Computed values

Within DFT (r2SCAN), V_O⁰ in MnHfO₃ (R3c) (40-atom cell, from the pure elements) (remark: doubtful: it includes the strain energy of another functional's geometry) is found to have a defect formation energy of 6.3 eV.
Within MACE-MPA-0 (machine-learned potential), Si_Ge⁰ in ordered Sn₀.₂₅Si₀.₂₅Ge₀.₅ (P4̄m2) (32-atom cell, from the pure elements) is found to have a defect formation energy of 0.0 eV.